Computed values

Within DFT-HSE06, B₂BaO₆Pb₂ in P3̄ is found to have a calculated least direct gap of 4.43 eV, a calculated band gap with spin-orbit coupling of 4.22 eV and a calculated least direct gap with spin-orbit coupling of 4.39 eV.
Within DFT-r2SCAN, AsNaNpO₆ in P1̄ is found to have a calculated least direct gap of 1.27 eV and a calculated band gap with spin-orbit coupling of 1.03 eV.
Br₃Ti in P1̄ was studied in r2SCAN+U+rVV10, where its calculated least direct gap equals 1.58 eV.
Within DFT-HSE06, F₈HgLi₂Mg in Cmmm is found to have a calculated least direct gap of 1.53 eV and a calculated band gap with spin-orbit coupling of 1.44 eV.
FNSn₂Sr₆ in Fm3̄m was studied in DFT-HSE06, where its calculated least direct gap equals 0.32 eV, its calculated band gap with spin-orbit coupling equals 0.19 eV and its calculated least direct gap with spin-orbit coupling equals 0.19 eV.
Within DFT-HSE06, C17H15NO5 in P-1 is found to have a calculated least direct gap of 3.44 eV and a calculated band gap with spin-orbit coupling of 3.44 eV.
Cl₅CrTl₂ in P4/mmm was studied in DFT-HSE06, where its calculated least direct gap equals 2.62 eV and its calculated band gap with spin-orbit coupling equals 2.59 eV.
Within DFT-HSE06, AuCoH₆Na₂ in P3̄m1 is found to have a calculated least direct gap of 2.32 eV, a calculated band gap with spin-orbit coupling of 1.82 eV and a calculated least direct gap with spin-orbit coupling of 2.22 eV.
Li₂SiTe₄Zn in I4̄ was studied in DFT-HSE06, where its calculated least direct gap equals 2.64 eV, its calculated band gap with spin-orbit coupling equals 2.12 eV and its calculated least direct gap with spin-orbit coupling equals 2.54 eV.
Within DFT-HSE06, Ba₂BiPZn in P2₁/m is found to have a calculated least direct gap of 0.82 eV, a calculated band gap with spin-orbit coupling of 0.62 eV and a calculated least direct gap with spin-orbit coupling of 0.66 eV.
CaPaS₆U in P3̄1c was studied in r2SCAN+rVV10, where its calculated least direct gap equals 1.14 eV and its calculated band gap with spin-orbit coupling equals 0.93 eV.
F₄K₂O₂Ru in C2/m was studied in DFT-HSE06, where its calculated least direct gap equals 3.16 eV and its calculated band gap with spin-orbit coupling equals 3.13 eV.
paraelectric P₂S₆Sn₂ was studied in DFT-HSE06, where its calculated least direct gap equals 2.59 eV, its calculated band gap with spin-orbit coupling equals 2.40 eV and its calculated least direct gap with spin-orbit coupling equals 2.56 eV.
Within DFT-HSE06, P₄Ru in C2/c is found to have a calculated least direct gap of 1.70 eV and a calculated band gap with spin-orbit coupling of 1.45 eV. When P4Ru (r, CdP4 type, P21/c) is measured, the band gap is 0.38 eV (powder, 300 to 500 K, thermal gap, twice the resistivity activation energy, resistivity vs temperature).
CuSc2(P2O7)2 in P21/c was studied in r2SCAN+U, where its calculated least direct gap equals 2.52 eV.
Within DFT-HSE06, CuF₈KPb₂ in P1̄ is found to have a calculated least direct gap of 1.31 eV, a calculated band gap with spin-orbit coupling of 1.31 eV and a calculated least direct gap with spin-orbit coupling of 1.33 eV.